Compound & Space group & Theory & Shear modulus [GPa] & Young's modulus [GPa] \\
\hline
TaBe2B2 & #139 & r2SCAN meta-GGA & 198 & 461 \\